Relaxed structures from a DFT study of these cases:
- H2O adsorbed on a full inhibitor layer of 2,2,6,6-tetramethyl-3,5-heptanedione (enol) (bound by Hthd + NH2* → C11H19O2* + NH3; 1.7 per nm²) on amorphous Si3N4 with 4.3 NH2 and 4.3 NH per nm²
- the reaction C11H19O2* + H2O → Hthd + OH* at a full inhibitor layer of 2,2,6,6-tetramethyl-3,5-heptanedione (enol) (bound by Hthd + NH2* → C11H19O2* + NH3; 1.7 per nm²) on amorphous Si3N4 with 4.3 NH2 and 4.3 NH per nm²

They can include metastable forms and reference structures, such as a clean host or a free molecule. Learned potentials proposed many of the starting structures, and made any amorphous part.

A slab (C22H64N44O5Si31), relaxed in r2SCAN+rVV10 with the first 39 atoms held:
166
Lattice="10.7284 0 0 0.5929 10.8538 0 0 0 30" pbc="T T F"
H 2.188 4.547 6
H 5.754 2.33 6.18
H 10.494 4.261 6.169
H 3.997 7.335 6.398
H 6.981 8.052 6.417
H 3.483 2.948 6.589
H 6.258 10.457 6.727
H 5.228 4.859 6.786
Si 1.007 4.577 6.898
H 1.956 8.568 7.009
H 10.335 1.802 7.178
N 3.734 6.919 7.282
Si 5.192 1.868 7.478
N 3.711 2.662 7.536
N 8.811 6.255 7.483
H 2.967 10.382 7.474
N 5.474 0.144 7.553
H 8.732 0.884 7.606
H 11.187 8.916 7.608
N 0.959 6.191 7.706
Si 7.428 7.49 7.714
N 8.138 0.096 7.828
Si 4.791 5.75 7.882
Si 2.231 7.385 7.867
N 10.335 8.554 8.019
N 1.193 3.546 8.275
Si 10.277 6.88 8.401
N 3.258 10.443 8.433
Si 10.619 2.415 8.501
N 6.178 6.616 8.522
Si 6.697 0.455 8.707
N 6.376 2.136 8.839
Si 2.889 3.427 8.774
Si 9.291 9.658 8.783
Si 8.696 4.95 8.914
N 7.897 8.588 8.904
N 9.094 3.269 8.985
N 3.942 4.813 9.137
N 2.371 7.853 9.543
Si 2.256 0.795 9.618
N 0.531 1.132 9.564
Si 3.484 9.258 9.631
Si 7.502 3.028 9.836
N 9.791 5.982 9.782
N 7.272 4.74 9.884
N 3.063 2.268 10.011
N 4.985 8.635 9.991
Si 6.638 8.926 10.029
Si 6.421 6.197 10.212
N 7.1 10.533 10.34
N 9.642 10.501 10.327
Si 3.916 5.095 10.822
N 3.426 10.56 10.809
Si 10.526 0.252 10.904
Si 1.968 7.079 11.117
N 6.999 7.61 11.131
N 5.005 6.287 11.216
N 2.302 5.351 11.297
N 7.81 2.456 11.447
Si 10.033 5.741 11.43
Si 8.417 10.311 11.516
Si 3.652 2.458 11.634
N 4.63 3.799 11.607
Si 4.746 7.949 11.613
N 0.963 9.661 11.601
N 10.525 4.103 11.738
N 11.107 7.045 11.789
N 3.063 8.013 12.129
N 4.747 1.283 12.253
N 10.507 1.351 12.283
Si 9.452 2.774 12.264
Si 4.389 10.721 12.253
Si 1.415 4.249 12.365
N 8.941 8.825 12.398
Si 6.484 1.771 12.535
H 5.126 4.003 12.473
N 8.681 5.951 12.459
Si 7.934 7.449 12.546
Si 10.638 8.57 12.469
N 2.214 2.713 12.611
N 5.257 9.291 12.615
Si 2.157 9.373 12.823
N 7.363 0.358 12.879
Si 1.282 1.386 13.236
H 8.58 5.269 13.205
H 5.97 9.306 13.327
N 2.947 10.848 13.308
H 4.714 6.231 13.508
N 6.282 2.916 13.792
H 7.914 10.7 13.757
N 9.117 3.246 13.892
O 6.951 7.386 13.929
N 0.897 8.861 13.876
N 1.21 4.855 13.976
H 0.805 5.784 14.044
H 7.13 3.367 14.124
H 9.936 3.728 14.259
H 8.937 2.459 14.516
H 5.663 2.656 14.545
H 4.573 4.82 14.54
C 4.48 5.908 14.516
H 2.034 4.813 14.558
H 3.544 1.834 14.672
H 3.446 6.195 14.714
H 0.916 8.245 14.672
O 0.808 1.666 14.824
O 9.725 7.259 14.921
H 4.805 8.555 14.903
C 6.825 6.663 15.047
H 8.621 9.034 15.05
O 7.992 9.673 15.416
H 3.127 3.318 15.539
C 5.392 6.557 15.555
H 8.528 10.474 15.582
C 3.461 2.287 15.657
H 3.537 10.425 15.692
O 8.848 1.094 15.777
C 7.844 6.157 15.799
C 9.224 6.549 15.796
C 4.915 7.994 15.829
C 1.088 1.484 16.103
H 4.456 2.304 16.11
H 1.259 6.552 16.106
H 10.869 4.302 16.155
H 3.938 7.952 16.318
H 5.614 8.528 16.476
C 2.543 1.506 16.591
H 7.536 5.557 16.638
C 3.025 0.048 16.668
H 5.615 4.731 16.74
C 9.419 1.143 16.874
H 9.299 4.079 16.93
C 5.262 5.76 16.855
H 4.073 0.024 16.981
C 0.108 1.282 17.037
C 10.252 4.609 17.001
C 10.058 6.129 17.023
C 0.687 6.827 16.994
H 0.574 7.914 17
H 6.7 0.688 17.06
H 4.203 5.712 17.12
H 3.025 10.334 17.389
H 7.024 2.364 17.512
H 5.793 6.229 17.686
H 8.873 9.714 17.741
C 7.111 1.325 17.843
H 10.746 4.289 17.923
H 1.267 6.536 17.872
C 2.671 2.151 17.982
H 2.232 3.151 17.998
H 0.458 1.217 18.053
C 8.567 0.972 18.154
H 3.732 2.241 18.224
C 9.327 6.524 18.318
H 9.039 7.576 18.309
H 8.429 5.927 18.482
C 9.255 10.343 18.546
H 6.505 1.199 18.743
H 2.212 1.557 18.772
H 10.287 10.052 18.76
H 9.048 2.901 19.059
H 9.992 6.359 19.169
C 9.047 1.842 19.321
H 8.657 10.158 19.443
H 10.048 1.576 19.663
H 8.37 1.705 20.168

A slab (C22H64N44O5Si31), relaxed in r2SCAN+rVV10 with the first 39 atoms held:
166
Lattice="10.7284 0 0 0.5929 10.8538 0 0 0 30" pbc="T T F"
H 2.188 4.547 6
H 5.754 2.33 6.18
H 10.494 4.261 6.169
H 3.997 7.335 6.398
H 6.981 8.052 6.417
H 3.483 2.948 6.589
H 6.258 10.457 6.727
H 5.228 4.859 6.786
Si 1.007 4.577 6.898
H 1.956 8.568 7.009
H 10.335 1.802 7.178
N 3.734 6.919 7.282
Si 5.192 1.868 7.478
N 3.711 2.662 7.536
N 8.811 6.255 7.483
H 2.967 10.382 7.474
N 5.474 0.144 7.553
H 8.732 0.884 7.606
H 11.187 8.916 7.608
N 0.959 6.191 7.706
Si 7.428 7.49 7.714
N 8.138 0.096 7.828
Si 4.791 5.75 7.882
Si 2.231 7.385 7.867
N 10.335 8.554 8.019
N 1.193 3.546 8.275
Si 10.277 6.88 8.401
N 3.258 10.443 8.433
Si 10.619 2.415 8.501
N 6.178 6.616 8.522
Si 6.697 0.455 8.707
N 6.376 2.136 8.839
Si 2.889 3.427 8.774
Si 9.291 9.658 8.783
Si 8.696 4.95 8.914
N 7.897 8.588 8.904
N 9.094 3.269 8.985
N 3.942 4.813 9.137
N 2.371 7.853 9.543
Si 2.255 0.795 9.616
N 0.53 1.136 9.568
Si 3.483 9.258 9.631
Si 7.501 3.029 9.84
N 9.79 5.983 9.782
N 7.271 4.742 9.885
N 3.064 2.268 10.009
N 4.984 8.633 9.984
Si 6.634 8.928 10.023
Si 6.418 6.198 10.215
N 7.1 10.533 10.341
N 9.643 10.505 10.324
Si 3.918 5.093 10.823
N 3.422 10.56 10.805
Si 10.526 0.255 10.909
Si 1.974 7.079 11.116
N 6.981 7.622 11.143
N 5.004 6.284 11.22
N 2.303 5.35 11.291
Si 10.035 5.74 11.429
N 7.804 2.455 11.454
Si 8.42 10.305 11.512
Si 3.653 2.455 11.632
N 4.631 3.796 11.61
Si 4.76 7.952 11.614
N 0.96 9.66 11.599
N 10.524 4.101 11.737
N 0.384 7.04 11.789
N 3.069 8.02 12.124
N 4.743 1.277 12.249
N 10.502 1.351 12.293
Si 9.449 2.776 12.27
Si 4.376 10.72 12.253
Si 1.417 4.25 12.361
N 8.674 5.947 12.447
N 8.946 8.818 12.387
Si 6.477 1.76 12.54
H 5.119 4.006 12.478
Si 7.936 7.447 12.547
Si 10.642 8.565 12.465
N 2.214 2.711 12.607
N 5.229 9.288 12.645
Si 2.154 9.372 12.823
N 7.342 0.334 12.876
Si 1.281 1.388 13.245
H 8.574 5.269 13.198
H 6.093 9.403 13.153
N 2.935 10.85 13.296
H 4.612 6.353 13.593
N 6.269 2.884 13.814
H 7.953 10.706 13.772
N 9.113 3.253 13.895
O 6.969 7.398 13.933
N 0.896 8.857 13.875
N 1.225 4.859 13.968
H 0.836 5.794 14.041
H 7.109 3.34 14.16
H 9.929 3.744 14.259
H 8.944 2.467 14.523
H 2.052 4.794 14.543
H 5.636 2.616 14.551
H 4.653 4.89 14.569
C 4.485 5.969 14.598
H 0.92 8.232 14.664
O 0.85 1.676 14.842
H 3.295 2.637 14.77
H 3.452 6.17 14.889
O 9.766 7.21 14.893
H 4.886 8.639 14.889
H 8.728 9.016 15.026
C 6.844 6.708 15.07
H 3.292 0.026 15.346
O 8.107 9.653 15.408
C 5.417 6.645 15.6
H 8.645 10.452 15.57
O 8.919 1.081 15.764
C 7.861 6.187 15.815
C 9.25 6.539 15.791
C 4.961 8.097 15.83
C 3.308 2.774 15.851
C 1.131 1.531 16.129
H 2.865 3.746 16.085
H 10.899 4.309 16.12
H 1.281 6.565 16.098
H 4.345 2.803 16.194
H 3.974 8.081 16.299
C 3.297 0.318 16.393
H 5.656 8.63 16.483
C 2.582 1.662 16.607
H 4.331 0.4 16.738
H 7.549 5.614 16.67
C 9.466 1.145 16.872
H 9.338 4.068 16.91
H 5.631 4.859 16.852
C 5.297 5.897 16.93
H 6.755 0.66 17.005
C 10.29 4.601 16.977
C 10.086 6.119 17.018
C 0.711 6.826 16.991
H 0.592 7.912 17.012
H 3.397 10.387 16.97
C 0.151 1.308 17.057
H 4.243 5.878 17.216
H 7.038 2.343 17.455
H 5.852 6.39 17.73
H 8.929 9.713 17.742
C 7.137 1.307 17.793
H 10.795 4.274 17.89
H 1.297 6.526 17.863
C 8.592 0.979 18.136
H 0.484 1.279 18.079
C 2.681 2.009 18.101
H 3.731 2.194 18.339
H 2.114 2.909 18.349
C 9.36 6.493 18.321
H 9.064 7.543 18.329
H 8.468 5.887 18.485
C 9.292 10.355 18.546
H 2.347 1.192 18.742
H 6.515 1.174 18.681
H 10.324 10.079 18.779
H 9.033 2.923 19.029
H 10.033 6.32 19.164
C 9.038 1.867 19.303
H 8.682 10.174 19.436
H 10.035 1.615 19.67
H 8.345 1.733 20.137

A slab (C22H62N44O4Si31), relaxed in r2SCAN+rVV10 with the first 39 atoms held:
163
Lattice="10.7284 0 0 0.5929 10.8538 0 0 0 30" pbc="T T F"
H 2.188 4.547 6
H 5.754 2.33 6.18
H 10.494 4.261 6.169
H 3.997 7.335 6.398
H 6.981 8.052 6.417
H 3.483 2.948 6.589
H 6.258 10.457 6.727
H 5.228 4.859 6.786
Si 1.007 4.577 6.898
H 1.956 8.568 7.009
H 10.335 1.802 7.178
N 3.734 6.919 7.282
Si 5.192 1.868 7.478
N 3.711 2.662 7.536
N 8.811 6.255 7.483
H 2.967 10.382 7.474
N 5.474 0.144 7.553
H 8.732 0.884 7.606
H 11.187 8.916 7.608
N 0.959 6.191 7.706
Si 7.428 7.49 7.714
N 8.138 0.096 7.828
Si 4.791 5.75 7.882
Si 2.231 7.385 7.867
N 10.335 8.554 8.019
N 1.193 3.546 8.275
Si 10.277 6.88 8.401
N 3.258 10.443 8.433
Si 10.619 2.415 8.501
N 6.178 6.616 8.522
Si 6.697 0.455 8.707
N 6.376 2.136 8.839
Si 2.889 3.427 8.774
Si 9.291 9.658 8.783
Si 8.696 4.95 8.914
N 7.897 8.588 8.904
N 9.094 3.269 8.985
N 3.942 4.813 9.137
N 2.371 7.853 9.543
Si 2.251 0.795 9.612
N 0.527 1.13 9.562
Si 3.48 9.258 9.633
Si 7.499 3.03 9.842
N 9.787 5.987 9.782
N 7.271 4.744 9.883
N 3.064 2.265 10.002
N 4.984 8.637 9.98
Si 6.632 8.931 10.019
Si 6.421 6.202 10.218
N 7.101 10.533 10.349
N 9.643 10.492 10.323
Si 3.923 5.091 10.822
N 3.409 10.562 10.804
Si 10.523 0.246 10.904
Si 1.983 7.078 11.122
N 5.006 6.286 11.217
N 6.968 7.637 11.16
N 2.31 5.349 11.296
Si 10.034 5.745 11.428
N 7.8 2.463 11.46
Si 8.423 10.279 11.515
Si 3.653 2.452 11.623
N 4.639 3.791 11.606
Si 4.774 7.959 11.616
N 0.958 9.661 11.62
N 10.525 4.108 11.733
N 0.393 7.033 11.792
N 3.081 8.022 12.127
N 4.738 1.268 12.231
N 10.489 1.355 12.272
Si 9.448 2.787 12.258
Si 4.36 10.715 12.252
Si 1.419 4.249 12.361
N 8.659 5.943 12.433
N 8.965 8.807 12.385
Si 6.464 1.739 12.525
H 5.116 4.001 12.479
Si 10.652 8.552 12.48
N 2.215 2.706 12.592
Si 7.941 7.454 12.561
N 5.227 9.294 12.659
Si 2.155 9.362 12.838
N 7.26 0.263 12.877
H 6.164 9.509 12.979
Si 1.272 1.386 13.216
H 8.585 5.28 13.2
N 2.93 10.848 13.303
H 4.783 6.187 13.531
H 7.777 0.174 13.75
N 6.278 2.833 13.826
N 9.116 3.258 13.893
N 0.909 8.825 13.889
N 1.224 4.83 13.974
O 7.01 7.435 13.967
H 0.815 5.752 14.087
H 7.102 3.322 14.163
H 9.94 3.743 14.249
H 8.972 2.451 14.499
C 4.558 5.885 14.549
H 5.626 2.585 14.556
H 2.033 4.733 14.569
H 4.718 4.807 14.618
H 3.505 6.109 14.726
H 0.942 8.175 14.659
O 0.86 1.714 14.795
H 4.881 8.603 14.794
O 9.846 7.01 14.874
H 3.201 2.659 14.954
C 6.859 6.722 15.089
O 9.018 0.674 15.181
H 3.38 0.068 15.404
C 5.413 6.633 15.573
C 4.875 8.062 15.739
C 7.858 6.184 15.842
C 9.277 6.434 15.799
H 7.575 10.156 15.855
C 3.124 2.753 16.038
C 1.034 1.336 16.052
H 1.293 6.352 16.136
H 3.845 8.008 16.1
H 10.832 4.133 16.189
C 9.401 0.518 16.34
H 2.6 3.685 16.269
H 8.76 8.972 16.388
C 3.258 0.289 16.463
H 4.131 2.831 16.457
H 5.464 8.62 16.47
C 2.416 1.558 16.679
H 7.026 1.637 16.71
H 7.523 5.635 16.704
C 8.12 9.789 16.725
C 10.742 0.808 16.788
H 4.244 0.428 16.917
H 9.229 3.974 16.916
H 5.62 4.885 16.878
C 5.265 5.918 16.918
H 3.371 10.283 16.935
C 10.203 4.459 17.02
C 10.075 5.989 17.047
C 0.732 6.631 17.029
H 0.664 7.722 17.054
H 4.203 5.887 17.173
C 8.354 0.05 17.372
H 7.4 9.395 17.447
C 7.451 1.264 17.646
H 5.788 6.441 17.722
H 0.238 0.599 17.82
H 1.3 6.302 17.903
H 10.652 4.114 17.955
H 8.009 2.074 18.123
C 2.327 1.817 18.189
H 6.633 0.978 18.312
C 9.356 6.411 18.339
H 9.083 7.467 18.322
H 1.653 2.645 18.417
H 8.45 5.83 18.518
H 10.263 9.604 18.532
H 3.322 2.075 18.557
H 1.998 0.937 18.742
C 9.541 10.409 18.691
H 9.443 0.356 19.244
H 10.023 6.246 19.189
H 8.743 10.019 19.327

A slab (C11H44N44O3Si31), relaxed in r2SCAN+rVV10 with the first 39 atoms held:
133
Lattice="10.7284 0 0 0.5929 10.8538 0 0 0 30" pbc="T T F"
H 2.188 4.547 6
H 5.754 2.33 6.18
H 10.494 4.261 6.169
H 3.997 7.335 6.398
H 6.981 8.052 6.417
H 3.483 2.948 6.589
H 6.258 10.457 6.727
H 5.228 4.859 6.786
Si 1.007 4.577 6.898
H 1.956 8.568 7.009
H 10.335 1.802 7.178
N 3.734 6.919 7.282
Si 5.192 1.868 7.478
N 3.711 2.662 7.536
N 8.811 6.255 7.483
H 2.967 10.382 7.474
N 5.474 0.144 7.553
H 8.732 0.884 7.606
H 11.187 8.916 7.608
N 0.959 6.191 7.706
Si 7.428 7.49 7.714
N 8.138 0.096 7.828
Si 4.791 5.75 7.882
Si 2.231 7.385 7.867
N 10.335 8.554 8.019
N 1.193 3.546 8.275
Si 10.277 6.88 8.401
N 3.258 10.443 8.433
Si 10.619 2.415 8.501
N 6.178 6.616 8.522
Si 6.697 0.455 8.707
N 6.376 2.136 8.839
Si 2.889 3.427 8.774
Si 9.291 9.658 8.783
Si 8.696 4.95 8.914
N 7.897 8.588 8.904
N 9.094 3.269 8.985
N 3.942 4.813 9.137
N 2.371 7.853 9.543
Si 2.255 0.797 9.611
N 0.532 1.13 9.553
Si 3.479 9.26 9.634
Si 7.496 3.032 9.841
N 9.788 5.985 9.785
N 7.27 4.744 9.883
N 3.069 2.266 10.002
N 4.984 8.636 9.977
Si 6.633 8.93 10.02
Si 6.42 6.202 10.219
N 7.105 10.533 10.35
N 9.647 10.494 10.316
Si 3.918 5.094 10.823
N 3.411 10.565 10.807
Si 10.527 0.25 10.893
Si 1.979 7.079 11.123
N 5.005 6.288 11.22
N 6.976 7.634 11.154
N 2.305 5.35 11.302
Si 10.031 5.745 11.434
N 7.79 2.463 11.462
Si 8.43 10.285 11.506
Si 3.649 2.455 11.627
N 4.637 3.794 11.607
Si 4.765 7.959 11.613
N 0.962 9.666 11.612
N 10.518 4.111 11.759
N 0.389 7.037 11.795
N 3.077 8.025 12.126
N 4.742 1.271 12.231
N 10.481 1.356 12.25
Si 9.444 2.778 12.259
Si 4.36 10.72 12.26
Si 1.422 4.248 12.379
N 8.65 5.945 12.435
N 8.964 8.82 12.388
Si 6.457 1.754 12.529
H 5.101 4.017 12.483
Si 10.654 8.56 12.473
N 2.214 2.706 12.589
Si 7.942 7.46 12.559
N 5.23 9.294 12.648
Si 2.159 9.374 12.834
N 7.286 0.289 12.87
H 6.167 9.494 12.968
Si 1.261 1.391 13.224
H 8.622 5.316 13.232
N 2.941 10.849 13.315
H 4.751 6.313 13.6
H 7.624 0.019 13.781
N 6.27 2.834 13.838
N 9.117 3.217 13.911
N 0.905 8.843 13.885
N 1.237 4.813 13.996
O 7.012 7.467 13.963
H 0.843 5.734 14.145
H 7.066 3.363 14.173
H 9.961 3.65 14.29
H 8.908 2.432 14.519
H 5.574 2.637 14.54
H 1.998 4.629 14.633
C 4.555 6.019 14.625
H 0.946 8.176 14.638
H 4.734 4.943 14.699
O 0.782 1.665 14.776
H 3.5 6.219 14.823
O 9.853 7.03 14.831
H 4.896 8.742 14.808
C 6.868 6.84 15.136
H 1.242 1.074 15.378
C 5.422 6.784 15.628
C 9.296 6.573 15.827
C 4.914 8.231 15.768
C 7.871 6.372 15.927
H 1.328 6.416 16.092
H 3.898 8.211 16.17
H 10.734 4.256 16.314
H 5.544 8.795 16.462
H 7.543 5.904 16.838
H 0.769 7.882 16.903
H 5.627 5.067 16.972
C 5.269 6.099 16.988
C 0.8 6.792 16.968
C 10.122 6.207 17.079
H 9.206 4.224 17.207
C 10.2 4.675 17.17
H 4.206 6.074 17.237
H 5.783 6.64 17.785
H 1.379 6.52 17.852
H 10.734 4.39 18.081
H 9.283 7.842 18.261
C 9.468 6.77 18.351
H 8.523 6.28 18.589
H 10.139 6.613 19.198
